DFT results

thermal ALD of TiSi2 on Si-terminated C54-TiSi2(111) from Ti(N(CH3)2)3Cp, then SiCl4, then H2, doses: 10 Pa for 2 s then 100 Pa for 10 s then 100 Pa for 10 s, with 5 s purges by a mean-field microkinetic model on r2SCAN+rVV10//rev-vdW-DF2 (worse than guessing on published processes) (remark: this model missed its lab check; the model has no sink for the precursor's carbon, so any that stays limits growth; saturation is unsure, as dense layers rebuild the surface; no growth of TiSi2, with solid TiN favoured; that may be false, as this functional puts deposition too far uphill; not yet steady) -> net growth per cycle of silicon at a deposition temperature of 400 °C 0.011 atoms/nm², net growth per cycle of titanium at a deposition temperature of 400 °C -0.0098 atoms/nm²
thermal atomic layer deposition of WSi<sub>2</sub> from WCl<sub>6</sub> followed by SiH<sub>3</sub>Cl on the Si-terminated (112) surface of tetragonal WSi<sub>2</sub>, doses: 10 Pa for 2 s then 100 Pa for 10 s, with 5 s purges by a mean-field microkinetic model on optB88-vdW//rev-vdW-DF2 (worse than guessing on published processes) (remark: this model missed its lab check; some by-products' volatility is assumed; saturation is unsure, as dense layers rebuild the surface; no growth of WSi2; that may be false, as this functional puts deposition too far uphill; the amount may depend on the film's assumed reach) -> net growth per cycle of silicon at a deposition temperature of 300 °C 0.14 atoms/nm², net growth per cycle of tungsten at a deposition temperature of 300 °C 0.071 atoms/nm²
thermal ALD of TaSi2 on Si-terminated TaSi2(10-12) from TaCp(CO)4, then Si2Cl6, then H2, doses: 10 Pa for 2 s then 100 Pa for 10 s then 100 Pa for 10 s, with 5 s purges by a mean-field microkinetic model on RPBE//rev-vdW-DF2 (worse than guessing on published processes) (remark: this model missed its lab check; the model has no sink for the precursor's carbon, so any that stays limits growth; saturation is unsure, as dense layers rebuild the surface; no growth of TaSi2; that may be false, as this functional puts deposition too far uphill) -> net growth per cycle of silicon at a deposition temperature of 400 °C 0.00 atoms/nm², net growth per cycle of tantalum at a deposition temperature of 400 °C 0.00 atoms/nm²